1. hexagonal diamond Si (P63/mmc), (10-12) surface: DFT-r2SCAN surface energy 1.69 J/m^2; vs measured: Si (Fd-3m): surface energy 1.23 J/m² ({111} implied)
2. (2 0 3) TaSc3O7 surface (C2/m, No. 12): DFT-r2SCAN surface energy 1.01 J/m^2
3. (1 1 0) WMg3N4 surface (Pmn2_1, No. 31): DFT-r2SCAN surface energy 1.28 J/m^2
4. (1 0 1) CoHoSi surface (Pnma, No. 62), spin-restricted: DFT-PBEsol surface energy 1.34 J/m^2
5. (2-1-12) Ti3Al2Si2O13 surface (P312, No. 149): DFT-r2SCAN surface energy 1.35 J/m^2
6. AgGaSi2As2P2 (P-4), (102) surface: DFT-r2SCAN surface energy 0.67 J/m^2
7. (1 0 -1) Ac2Ge2O7 surface (P2_1/c, No. 14): DFT-r2SCAN surface energy 0.76 J/m^2
8. Na2SbBr5 (C2), (111) surface: r2SCAN+rVV10 surface energy 0.19 J/m^2
9. (0001) W3Mg2O8 surface (P6_3mc, No. 186): DFT-r2SCAN (remark: may be polar) surface energy 1.26 J/m^2
10. (0 0 1) LaPb4KSe6 surface (I4_1/amd, No. 141): r2SCAN+rVV10 surface energy 0.44 J/m^2
11. (1 0 0) GaSiSb surface (P4_12_12, No. 92): DFT-r2SCAN (remark: may be polar) surface energy 0.83 J/m^2
12. (10-12) NbTi2C3 surface (P-3m1, No. 164): DFT-r2SCAN surface energy 1.61 J/m^2